crystal, symmetry, method, calculated E_gap [eV]
Tl3BS3, P21/m, HSE06, 1.8
K2BaS12O12, P2/c, HSE06, 4.0